Simulation summary

inward diffusion of F at the Mo(111) surface, the most weakly bound atom of an adsorbed layer of 5.8 F atoms/nm² (3 per cell), with the others left on the surface, from its most stable site up to 2.15 Å deep to that 2.15 to 4.3 Å deep / rev-vdW-DF2 + harmonic transition-state theory (remark: not checked against measurements) / log10 k (k in s⁻¹) at 200 °C 8.4 / log10 k (k in s⁻¹) at 300 °C 9.2 / log10 k (k in s⁻¹) at 400 °C 9.7
amorphous phase of La₂Si₂O₇, reaction La-O + CH3OH → La-OCH3 + H-O of one molecule with one La-O bond, one representative site: d(La–O) = 2.64 Å, attacked La neighbors 8 O, leaving O neighbors 1 Si + 3 La, ∠La–O–X = 94°, 98°, 113° from this bond / transition-state theory on r2SCAN+rVV10 (remark: not checked against measurements; a learned potential made the glass; other bonds change too; may be several orders of magnitude too high; the search is unsure in glasses with a metal; no tunnelling or back reaction) / lg k at 25 °C (rate constant k in s⁻¹, reactant molecule already beside the bond) -5.9 / log10 of the reaction rate per bond in s⁻¹ at 25 °C, in equilibrium with the gas at 1 bar -29.1
inward diffusive transport of N at the mixed Si–Ti termination of Ti₅Si₃(0001), 2.1 × 10¹⁴ N atoms/cm², from the preferred adsorption site to the preferred site up to 2.15 Å below the surface / BEEF-vdW + harmonic transition-state theory on rescaled rev-vdW-DF2 geometries and vibrations (remark: not checked against measurements) / log10 k (k in s⁻¹) at 200 °C 6.8 / log10 k (k in s⁻¹) at 300 °C 7.9 / log10 k (k in s⁻¹) at 400 °C 8.6
outward hopping of O atoms at the stepped (211) facet of Rh, weakest-bound O_ads of 4 per cell (5.6 atoms nm⁻²), starting 2.15–4.3 Å below the surface and ending in the first 2.15 Å below it, both at minimum-energy sites, coadsorbates staying on the surface / RPBE + harmonic transition-state theory on rescaled rev-vdW-DF2 geometries and vibrations (remark: not checked against measurements) / log10 k (k in s⁻¹) at 200 °C 2.2 / log10 k (k in s⁻¹) at 300 °C 4.2 / log10 k (k in s⁻¹) at 400 °C 5.5